DFT results

* cubic TiC(100) on orthorhombic RuB2(100): r2SCAN+rVV10 work of separation 3.40 J/m², shortest distance across 1.60 Å, contact potential -0.520 eV
* BeP2Zn2 in No. 137: r2SCAN volume 16 Å³ per atom
* film of monoclinic YTaO4(001) on monoclinic Y2MoO6(100): r2SCAN+rVV10 with HSE06 band edges valence offset (film less substrate) -1.31 eV, conduction offset (film less substrate) 0.992 eV
* ML MoSSe (S side down)/Ca2N interface: r2SCAN+rVV10 unrelaxed work of separation 1.87 J/m², spacing 2.51 Å, work function of the contact 3.57 eV, change of vacuum level on adding the sheet 0.635 eV
* cubic Ir(111) on orthorhombic Fe3C(010): r2SCAN+rVV10 work of separation 5.22 J/m², shortest distance across 2.48 Å, contact potential 1.25 eV
* InSe on GaS: r2SCAN+rVV10 with HSE06 band edges (remark: this method failed a lab check: barrier for holes) hole barrier from the lower sheet into the upper -0.381 eV
* trigonal MgO2H2(0001) on cubic Mg2Sn(111): r2SCAN+rVV10 work of separation 0.514 J/m², shortest distance across 2.12 Å, interface dipole -2.91 eV
* Fm-3m BaTe(100) on P-421m BaS3(001): r2SCAN+rVV10 with HSE06 band edges valence offset (film less substrate) 1.94 eV, conduction offset (film less substrate) 1.53 eV